Ru substituting for Al at the coincidence interface of NiAl(110) with O-terminated α-quartz SiO2(0001), one solute atom per 1.74 nm², matched at 15:8 surface cells, rotated by 30°, SiO2 strained by 2.9% and 0.8%; RPBE (remark: not checked against measurements; an idealized interface, with no sites tried inside the SiO2; the partner has distorted); segregation energy from a substitutional site in bulk NiAl (negative if bound) (most stable site): -0.28 eV
ordered Hf₀.₅Zr₀.₅O₂ (Pc), substitutional Rh impurity at the Hf site, polar orthorhombic phase, Hf and Zr in alternate (001) planes, charge -2, spin 1/2, about C1 symmetry, nucleus: Rh with 5 O at 2.08 to 2.26 Å, part of the defect and with the most spin; HSE06 (remark: transition-metal guests' couplings missed their lab check; the orbital term is left out, and may be large); principal ¹⁰³Rh hyperfine value (smallest in size): 18.5 MHz; principal ¹⁰³Rh hyperfine value (middle in size): 40.6 MHz; principal ¹⁰³Rh hyperfine value (largest in size): -41.0 MHz; core-polarization part of the isotropic ¹⁰³Rh hyperfine coupling: 15.1 MHz
Pd substituting for Cu at the (211) twin boundary in θ-CuAl₂, ground-state solute position, one solute per 0.74 nm² of boundary; r²SCAN; shortest Pd-Al distance from the solute: 2.50 Å; shortest Pd-Cu distance from the solute: 2.52 Å; Bader charge of the Pd solute: -3.22 e; Voronoi volume of the Pd solute: 13.0 Å³
α-cristobalite SiO2(101) with 4.9 single silanols per nm², band of the Si-O stretch of OH bonded to Hf and Si (one mode per cell) at the reacting site after the step O-HfBr3* + H → O-HfBr2* + HBr (earlier: HfBr4 binds at O-H and loses Br as HBr), 1.6 nm² cell; r2SCAN+rVV10 (remark: the product may have lower forms); mean length of the stretching bonds: 1.679 Å; Cartesian force constant between the bond's two atoms (along the bond): 18.1 eV/Å²
a-InGaZnO (In:Ga:Zn = 2:1:1), O atom (bonded to 3 In and 1 Zn; 3.45 Å from the defect) at an O vacancy (charge 0; the missing O was bonded to 3 In and 1 Zn; nearest metals Zn at 1.5 Å, In at 2.1 Å, In at 2.1 Å, In at 2.6 Å and In at 3.5 Å); r²SCAN (remark: such values missed their lab check; a learned potential made the glass; it may ionize in a larger cell); quadrupole coupling C_Q of ¹⁷O: 2.46 MHz; field-gradient asymmetry η: 0.39
h-BN, pair made of a substitutional C impurity at the B site and a N vacancy, at the measured lattice, charge +1, spin 1/2, about C2v symmetry, nucleus: B with 3 N at 1.42 to 1.48 Å, 2.42 Å from the atom with the most spin, mean of 2 alike; r2SCAN on HSE06 geometries; quadrupole coupling eQVzz/h of ¹¹B: 3.65 MHz; net spin on the atom (in its Voronoi cell): 0.027 electrons
rhombohedral Sb₂Te₃ (R3̄m), tetradymite structure, stretched along [0001] under uniaxial stress; r2SCAN+rVV10; transverse strain (perpendicular to the load and to [2-1-10], at 1% tensile strain): -0.2 %; transverse strain (perpendicular to the load and to [2-1-10], at 2.5% tensile strain): -0.4 %; transverse strain (perpendicular to the load and to [2-1-10], at 5% tensile strain): -0.7 %; transverse strain (perpendicular to the load and to [2-1-10], at 7.5% tensile strain): -0.9 %; transverse strain (perpendicular to the load and to [2-1-10], at 8.8% tensile strain): -1.0 %; transverse strain (perpendicular to the load and to [2-1-10], at 10% tensile strain): -1.0 %
fluorinated m-ZrO₂(1̄11) with 18.0 F/nm², ligand transfer F* + SiCl4 → Cl* + SiFCl3, which hands Cl to a top Zr atom (originally bonded to 5 F and 3 O; already with 2 Cl in place of as many F), lateral cell area of 1.33 nm²; r2SCAN+rVV10 (remark: the starting surface has a lower form; the surface is metastable, as it has a lower form); length of the new Cl-Zr bond in the product: 2.61 Å
tetragonal ordered In₀.₅Al₀.₅P (P4̄m2), substitutional W impurity at the In site; HSE06; distance from the W atom to its nearest neighbour, P (charge +2): 2.34 Å; displacement of the W atom from the lattice site (charge +2): 0.02 Å; distance from the W atom to its nearest neighbour, P (charge +1): 2.38 Å; displacement of the W atom from the lattice site (charge +1): 0.02 Å; distance from the W atom to its nearest neighbour, P (charge 0): 2.41 Å; displacement of the W atom from the lattice site (charge 0): 0.03 Å
single Cd atom on freestanding GaSe monolayer with one Se vacancy in the top Se layer; rev-vdW-DF2 on r2SCAN+rVV10 geometries (remark: the same calculation in r2SCAN+rVV10 missed its lab check; a lower state that displaces an atom of the sheet isn't counted); binding energy (at its deepest site, against the free atom, positive if bound): 0.25 eV; energy relative to an adatom on the pristine sheet (at its deepest site): -0.13 eV
2H-MoS₂, pair made of a substitutional C impurity at the S site and a substitutional W impurity at the Mo site, 2H polytype, at the measured lattice, charge -1, Cs symmetry, local vibrational mode: the 3rd highest of 3; PBEsol; harmonic wavenumber: 583 cm-1
gas-phase ligand-exchange reaction MoHCl₃ + BH₃ → MoH₂Cl₂ + BH₂Cl; ωB97X-D3(BJ); Mo-H distance (new bond in the first product): 1.67 Å; Mo-H Mayer bond order (new bond in the first product): 0.98; Hirshfeld charge on the Mo in the first product: 0.56 e
initially unpassivated ruthenium (101̄0) surface with nitrogen adsorbed to an areal density of 2.2 atoms/nm², reaction N(g) → N(surface), lateral cell area of 0.92 nm²; RPBE//r2SCAN+rVV10 (remark: r2SCAN+rVV10 missed its lab check; r2SCAN+rVV10's magnetism here may be an artefact); mean reaction energy (from zero up to this coverage): -5.37 eV
diffusion of the pair of substitutional C and a vacancy on N sites along the Σ3 (111)[1-10] symmetric tilt grain boundary in rock-salt TiN; r²SCAN (remark: not checked against measurements); migration barrier (along [1-10]): 4.01 eV; migration barrier (along [11-2]): 4.01 eV; migration barrier in the easiest direction minus the bulk's: -0.53 eV; migration barrier in the easiest direction minus the bulk's, plus the segregation energy: -0.72 eV
SiH₃CH₃* → CH₃* + SiH₃* on Ta-precovered, Si-terminated TaSi₂(101̄2) (17.7 Ta/nm²), simulation cell of 1.53 nm² in the surface plane; RPBE//rev-vdW-DF2 (remark: the layer has a lower arrangement that the search missed; the barrier may be too high, as the path starts above the reactants' lowest state); energy of the transition state relative to the gas-phase reactant: -1.41 eV
beta-Ga₂O₃ (C2/m), substitutional Mg impurity at the Ga site, 4i Wyckoff site, 6 O neighbours, mean distance 2.00 Å; DD-RSH-CAM (remark: the carriers may be the host's own; a charge may not be stable; the host's gap may be too wide; this method missed its lab check); transition level above valence band (+1/0): 1.82 eV; transition level below conduction band (+1/0): 3.90 eV